Simulation summary

CuPbO2 [P4mm, #99]
functional: r2SCAN+rVV10
calculated band gap: 0.00 eV

Cs2SnBr6 [Fm-3m, #225]
functional: LDA
calculated band gap: 0.56 eV